| Compound | System | Theory | Remark | Result |
|---|---|---|---|---|
| bare NiAl(110) surface | surface Ni atom (bonded to 6 Al and 3 Ni, and to Ti of the adsorbate; 0.2 Å below the adsorbate-free surface's top heavy atom) beside intact adsorbed TiF4, 1.08 nm⁻² coverage | PBEsol ΔSCF on r2SCAN+rVV10 geometries | its lab check passed, but had no case like this | Ni 2p3/2 core-electron binding energy (CEBE) from E_F on a scale anchored to one measured line 853.41 eV; Ni 2p3/2 relative binding energy (substrate line set to zero) 0.54 eV |
| bare Pnma-NiSi(010) (shortest cell edge along b) | surface Ni atom (bonded to 4 Si, and to Cl and Zr of the adsorbate; level with the adsorbate-free surface's top heavy atom; one of 2 alike) beside intact adsorbed ZrCl4, 0.89 nm⁻² coverage | r2SCAN ΔSCF on r2SCAN+rVV10 geometries | its lab check passed, but had no case like this; the thin slab distorts; the surface is metastable, as it has a lower form; its calibration, in a metal, may not carry over; a bond of the surface opens | Ni 2p3/2 core-electron binding energy (CEBE) from E_F on a scale anchored to one measured line 852.74 eV |